DFT results

PBEsol on r2SCAN geometries predicts that Zr-site Pt in amorphous Ru50Zr50 (average over sites) (remark: not checked against measurements; a learned potential made the glass; some hops end in hardly any well; only 1 site gave a value; sites were chosen for an easy hop of the host's atom) has an E_m into a neighbouring V_Zr of 0.47 eV.